Task: estimate the r2SCAN+rVV10 result for InSiTe3 (space group R-3).
Answer: hole mass in the heaviest direction 2.20 mₑ, holes' distance to the next band at their edge 0.41 eV, electrons' least distance to the next band, among the states near their edge 0.29 eV, holes' least distance to the next band, among the states near their edge 0.00 eV and mean hole mass within the layers 0.51 mₑ

Q: What does r2SCAN+rVV10 give for SiAs (space group P63/mmc)?
A: The hole mass in the heaviest direction is 1.061 mₑ, the holes' distance to the next band at their edge is 1.00 eV, the mean mass of the heavier carrier is 0.36 mₑ and the contrast between the electrons' and the holes' directions is 12.7.

Task: estimate the r2SCAN result for scheelite-type GeHfO4.
Answer: hole mass in the heaviest direction 29.19 mₑ, holes' distance to the next band at their edge 0.00 eV, electrons' least distance to the next band, among the states near their edge 0.63 eV, holes' least distance to the next band, among the states near their edge 0.00 eV, distance from the electrons' edge to the other spin's 0.00 eV and distance from the holes' edge to the other spin's 0.00 eV

Q: What does r2SCAN give for Ga2GeO5 (space group P-1)?
A: The hole mass in the heaviest direction is 6.52 mₑ, the holes' distance to the next band at their edge is 0.22 eV, the electrons' least distance to the next band, among the states near their edge is 2.58 eV, the holes' least distance to the next band, among the states near their edge is 0.02 eV, the distance from the electrons' edge to the other spin's is 0.00 eV and the distance from the holes' edge to the other spin's is 0.00 eV.

Q: What does r2SCAN+rVV10 give for Ba2AsI (space group R-3m)?
A: The hole mass in the heaviest direction is 8.14 mₑ, the holes' distance to the next band at their edge is 0.08 eV, the electrons' least distance to the next band, among the states near their edge is 1.83 eV and the holes' least distance to the next band, among the states near their edge is 0.00 eV.

Task: estimate the r2SCAN+rVV10 result for Ca3SnSe4 (space group Pm-3m).
Answer: hole mass in the heaviest direction 0.04 mₑ, holes' distance to the next band at their edge 2.75 eV, electrons' least distance to the next band, among the states near their edge 0.00 eV, holes' least distance to the next band, among the states near their edge 2.66 eV and greatest mass of either carrier in any direction 0.19 mₑ

Q: What does r2SCAN give for NaO3Sb (space group R-3c)?
A: The hole mass in the heaviest direction is 4.28 mₑ, the holes' distance to the next band at their edge is 0.00 eV, the least vertical distance from the electrons' band to the next, near its edge is 5.00 eV and the holes' least distance to the next band, among the states near their edge is 0.00 eV.

Measurements on GeP2Zn (I-42d) find a hole mass of 0.5 m_e (260 to 430 K, transport).
Task: estimate the r2SCAN+rVV10 result for chalcopyrite GeP2Zn (space group I-42d).
Answer: hole mass in the heaviest direction 0.40 mₑ, holes' distance to the next band at their edge 0.08 eV, electrons' least distance to the next band, among the states near their edge 0.00 eV, holes' least distance to the next band, among the states near their edge 0.00 eV and limited density-of-states mass of the electrons 1.08 mₑ

Task: estimate the r2SCAN+rVV10 result for Br3RbSn (space group Pmc2_1).
Answer: hole mass in the heaviest direction 0.51 mₑ, holes' distance to the next band at their edge 1.19 eV, electrons' least distance to the next band, among the states near their edge 0.29 eV and holes' least distance to the next band, among the states near their edge 1.03 eV

Task: estimate the r2SCAN result for GeMgO3 (space group R32).
Answer: hole mass in the heaviest direction 4.21 mₑ, holes' distance to the next band at their edge 0.37 eV, electrons' least distance to the next band, among the states near their edge 3.76 eV, holes' least distance to the next band, among the states near their edge 0.00 eV, distance from the electrons' edge to the other spin's 0.00 eV and distance from the holes' edge to the other spin's 0.00 eV

Task: estimate the r2SCAN result for CaLiSb (space group P-62m).
Answer: hole mass in the heaviest direction 0.76 mₑ, holes' distance to the next band at their edge 0.09 eV, electrons' least distance to the next band, among the states near their edge 0.88 eV, holes' least distance to the next band, among the states near their edge 0.01 eV, distance from the electrons' edge to the other spin's 0.00 eV and distance from the holes' edge to the other spin's 0.00 eV

Q: What does r2SCAN give for As3O16PSb4 (space group P2_1/m)?
A: The hole mass in the heaviest direction is 6.90 mₑ, the holes' distance to the next band at their edge is 0.02 eV, the electrons' least distance to the next band, among the states near their edge is 0.00 eV, the holes' least distance to the next band, among the states near their edge is 0.00 eV, the distance from the electrons' edge to the other spin's is 0.00 eV and the distance from the holes' edge to the other spin's is 0.00 eV.

Q: What does r2SCAN+rVV10 give for AgAsHg2I2 (space group I-42d)?
A: The hole mass in the heaviest direction is 1.20 mₑ, the holes' distance to the next band at their edge is 0.61 eV, the electrons' least distance to the next band, among the states near their edge is 2.60 eV, the holes' least distance to the next band, among the states near their edge is 0.53 eV, the distance from the electrons' edge to the other spin's is 0.00 eV and the distance from the holes' edge to the other spin's is 0.00 eV.

Task: estimate the r2SCAN+rVV10 result for In2P4Sr3 (space group Pnnm).
Answer: hole mass in the heaviest direction 1.84 mₑ, holes' distance to the next band at their edge 0.08 eV, electrons' least distance to the next band, among the states near their edge 0.06 eV, holes' least distance to the next band, among the states near their edge 0.01 eV, distance from the electrons' edge to the other spin's 0.00 eV and distance from the holes' edge to the other spin's 0.00 eV

Q: What does r2SCAN give for tetragonal perovskite O3SrZr?
A: The hole mass in the heaviest direction is 3.46 mₑ, the holes' distance to the next band at their edge is 0.28 eV, the electrons' least distance to the next band, among the states near their edge is 0.00 eV and the holes' least distance to the next band, among the states near their edge is 0.00 eV.

Q: What does r2SCAN+rVV10 give for O3SeTl2 (space group P-3)?
A: The hole mass in the heaviest direction is 1.67 mₑ, the holes' distance to the next band at their edge is 0.62 eV, the electrons' least distance to the next band, among the states near their edge is 0.37 eV, the holes' least distance to the next band, among the states near their edge is 0.52 eV, the mean mass of the heavier carrier is 0.79 mₑ and the ratio of the heavier carrier's mean mass to the lighter one's is 1.10.

Task: estimate the r2SCAN result for La3N11Si6 (space group P4bm).
Answer: hole mass in the heaviest direction 1.98 mₑ, holes' distance to the next band at their edge 0.22 eV, electrons' least distance to the next band, among the states near their edge 0.00 eV, holes' least distance to the next band, among the states near their edge 0.12 eV, distance from the electrons' edge to the other spin's 0.00 eV and distance from the holes' edge to the other spin's 0.00 eV

Q: What does r2SCAN give for PbPo(BO3)2 (space group R-3)?
A: The hole mass in the heaviest direction is 1.11 mₑ, the holes' distance to the next band at their edge is 2.02 eV, the electrons' least distance to the next band, among the states near their edge is 0.67 eV and the holes' least distance to the next band, among the states near their edge is 1.90 eV.

Task: estimate the r2SCAN+rVV10 result for MnVTe2 (space group P-3m1).
Answer: hole mass in the heaviest direction 1.04 mₑ, holes' distance to the next band at their edge 0.31 eV, electrons' least distance to the next band, among the states near their edge 0.12 eV and holes' least distance to the next band, among the states near their edge 0.22 eV

Task: estimate the r2SCAN result for cubic Ge2In2O7.
Answer: hole mass in the heaviest direction 4.04 mₑ, holes' distance to the next band at their edge 0.00 eV, electrons' least distance to the next band, among the states near their edge 3.25 eV, holes' least distance to the next band, among the states near their edge 0.00 eV, distance from the electrons' edge to the other spin's 0.00 eV and distance from the holes' edge to the other spin's 0.00 eV

Task: estimate the r2SCAN result for BeNaSb (space group P6_3/mmc).
Answer: hole mass in the heaviest direction 4.68 mₑ, holes' distance to the next band at their edge 0.00 eV, electrons' least distance to the next band, among the states near their edge 0.41 eV and holes' least distance to the next band, among the states near their edge 0.00 eV

Q: What does r2SCAN give for Be2Te5Zn3 (space group C2)?
A: The hole mass in the heaviest direction is 0.567 mₑ, the holes' distance to the next band at their edge is 0.02 eV and the complexity factor of the electrons is 2.3.

Q: What does r2SCAN+rVV10 give for tetragonal BiBrO (space group P4/nmm)?
A: The hole mass in the heaviest direction is 4.26 mₑ, the holes' distance to the next band at their edge is 0.43 eV, the electrons' least distance to the next band, among the states near their edge is 0.44 eV, the holes' least distance to the next band, among the states near their edge is 0.08 eV, the mean mass of the heavier carrier is 1.18 mₑ and the ratio of the heavier carrier's mean mass to the lighter one's is 3.24.

Q: What does r2SCAN+rVV10 give for CdK2Sn (space group Cmcm)?
A: The hole mass in the heaviest direction is 2.26 mₑ, the holes' distance to the next band at their edge is 0.60 eV, the electrons' least distance to the next band, among the states near their edge is 0.57 eV, the holes' least distance to the next band, among the states near their edge is 0.50 eV, the mean mass of the heavier carrier is 0.76 mₑ and the contrast between the electrons' and the holes' directions is 5.0.